Formula; Symmetry; System; Theory; Remark; Result
Ba3NiO4; R-3c; Si substituting for O (next to 1 Ni), 12.5% Si; HISS; -; "computed widest gap in the density of states around EF 1.328 eV; computed E_LUMO − E_HOMO 1.328 eV; M_tot per cell 4 μ_B; highest spin moment of any atom 1.565 μ_B"
hexagonal Mg₃La₃IrPd₂; P6̄2m; (101̄0) facet, slab thickness = 6.5 Å; PBEsol; -; computed bandgap 0.0 eV
MnSb4Se7; C2/m; neutral Cu interstitial, 36-atom cell; HSE06; not the ground state; "computed widest gap in the density of states around EF 0.525 eV; computed E_LUMO − E_HOMO 0.206 eV; M_tot per cell 14 μ_B; highest spin moment of any atom 4.581 μ_B"
orthorhombic Sr₃In₂P₄; Pnnm; (001) facet, slab thickness = 8.6 Å; r2SCAN; -; E_surf 0.9 J/m2